According to SevenNet-l3i5 (machine-learned potential), B19 IrW has a formation energy of -0.32 eV per atom. According to DFT (PBE), MgLaScO4 (space group I4mm) has a hole mass (harmonic mean over directions) of 2.375 m_e. According to MACE-MPA-0 (machine-learned potential), PtPdIr2Si4 (space group Pm) (remark: without LO-TO splitting) has a highest zone-center phonon frequency of 391 cm⁻¹. According to HSE06 hybrid DFT, a two-dimensional crystal of ClFeI has a largest spin moment on one atom of 3.582 μB. According to r2SCAN meta-GGA, TiRuNi2Si8 (space group P2/m) (at 4 GPa) has a calculated band gap of 0.00 eV. According to DFT (PBE), cubic cesium strontium iodide (space group #221) has a shear modulus (Hill average) of 6.02 GPa, a Young's modulus (Hill average) of 15.65 GPa, an elastic constant C11 of 30.11 GPa, an elastic constant C12 of 4.42 GPa and an elastic constant C44 of 3.43 GPa. According to rev-vdW-DF2, monoclinic NbPtSe2Te2 (space group #10) has a formation energy of -0.36 eV per atom. At the PET-OMat-S (machine-learned potential) level, cubic AuNa3 (space group #225) shows a volume of 25.1 Å³ per atom. According to r2SCAN+D3(BJ), trigonal Cu2GaInO4 (space group #164) has a formation energy of -1.37 eV per atom. At the DFT (PBEsol) level, layered LiNiO2 (space group R-3m) (+1.5% biaxial strain in the (0001) plane, other dimensions held) shows a net magnetic moment of 0.25 μB per atom. According to PET-OMat-S (machine-learned potential), Li2MnCl4 (space group Cmmm) has a lowest optical phonon at the zone centre (negative if imaginary) of 85.69 cm⁻¹. According to r2SCAN+rVV10, W3RuCN3 (space group P3m1) has a density of states within about 0.2 eV of the Fermi level of 0.585 states/eV per atom. According to DFT-LDA, a two-dimensional crystal of molybdenum disulfide (-1.2% in-plane biaxial strain) (remark: without LO-TO splitting) has a highest zone-center phonon frequency of 483 cm⁻¹. At the MACE-MPA-0 (machine-learned potential) level, orthorhombic Fe4Ni3Pt (space group #65) (-1% uniaxial strain parallel to [010]) shows an energy relative to the unstrained cell of 0.683 meV/atom and a uniaxial stress, positive in tension of -1.781 GPa. At the DFT (PBE) level, orthorhombic HILi2O (space group #62) (+5.4% shear, axes [100] and [010]) shows a mean distance to the nearest neighbour of 1.710 Å. At the DFT (PBE) level, trigonal AgAu2InSn (space group #156) ((10-10)-plane biaxial strain: -1.2%) shows a lattice constant c of 6.047 Å, a density of 10.84 g/cm³, a mean distance to the nearest neighbour of 2.802 Å, a shortest distance from Sn to its first shell of neighbours of 2.819 Å, a longest distance from Sn to its first shell of neighbours of 3.684 Å and a strain normal to the (10-10) plane of 2.243 %. According to rigid-ion Morse (force field), trigonal MgO6Zn5 (space group #156) (+1% uniaxial strain parallel to [1-100]) has an energy relative to the unstrained cell of 0.362 meV/atom and a uniaxial stress, positive in tension of 1.003 GPa. According to DFT (PBEsol), trigonal PtSeTe (space group #156) (+2.4% uniaxial strain parallel to [11-20]) has a volume of 22.0 Å³ per atom. At the DFT (PBEsol) level, Mg6CdO7 (space group R-3m) shows a mean electron effective mass of 0.53 electron masses. According to mBJ, cubic MgO8Sc4Zn (space group #216) (in the MgZnIn4O8 lattice) has a hole mass (harmonic mean over directions) of 1.579 m_e. At the rev-vdW-DF2 level, Co (space group Im-3m) (remark: doubtful: the cell is unstable against strain in DFT) shows an elastic constant C11 of 185.4 GPa, an elastic constant C12 of 241.3 GPa and an elastic constant C44 of 141.4 GPa. According to DFT (PBEsol), monoclinic Co3Ni (space group #10) (+1% uniaxial strain parallel to [001]) has a lattice constant a of 4.251 Å, a lattice constant b of 2.444 Å, a lattice constant c of 8.008 Å, a density of 9.399 g/cm³, a mean distance to the nearest neighbour of 2.436 Å and a shortest distance from Ni to its first shell of neighbours of 2.442 Å. According to DFT (PBE), cubic CdSnZn2 (space group #216) has a volume of 21.7 Å³ per atom. According to DFT (PBE), MgPt (space group R-3m) has a volume of 16.6 Å³ per atom.